{"formula": "MgH2 (magnesium hydride)", "sg": "#136", "case": "P = 16 GPa", "xc": "DFT-PBEsol", "remark": "without LO-TO splitting", "top optical phonon [cm⁻¹]": 1797}
{"formula": "TiW", "sg": "#11", "xc": "DFT-r2SCAN", "volume [Å³ per atom]": 16}
{"formula": "AgInLi4Sn2", "sg": "#166", "xc": "PET-OMat-S (machine-learned potential)", "bulk modulus [GPa]": 37}
{"formula": "AsMn3P2Ru3", "sg": "#174", "xc": "WC", "net moment [μB per atom]": 1.3}
{"formula": "HfN2V", "sg": "#187", "xc": "MS2", "remark": "doubtful", "mean Fermi velocity [10⁵ m/s]": 3.210}
{"formula": "CaGe3S2Se2", "sg": "#123", "xc": "PET-MAD-S 1.6 (machine-learned potential)", "volume [Å³ per atom]": 22}
{"formula": "PbSnSTe", "sg": "Cm", "xc": "MACE-MPA-0 (machine-learned potential)", "bulk modulus [GPa]": 31}
{"formula": "HgMg3O4", "sg": "#8", "xc": "DFT-PBEsol", "remark": "doubtful", "hole mass (harmonic mean over directions) [m_e]": 2.513}
{"formula": "NNbTa", "sg": "#8", "xc": "DFT-PBEsol", "density of states within about 0.2 eV of the Fermi level [states/eV per atom]": 0.372}
{"formula": "HfSi2Ti2", "sg": "#139", "case": "biaxially strained by -2.4% in the (110) plane", "xc": "DFT-PBE", "lattice constant a [Å]": 3.787, "lattice constant c [Å]": 11.23, "density [g/cm³]": 6.822, "mean distance to the nearest neighbour [Å]": 2.484, "shortest distance from Ti to its first shell of neighbours [Å]": 2.532, "longest distance from Ti to its first shell of neighbours [Å]": 2.736}
{"formula": "CuHgO4Pb2", "sg": "#123", "xc": "LDA+U", "density of states within about 0.2 eV of the Fermi level [states/eV per atom]": 0.115}
{"formula": "AuO2Rb", "sg": "#63", "case": "lattice fixed to that of CsAuO2", "xc": "DFT-PBEsol", "calculated smallest direct gap [eV]": 1.912}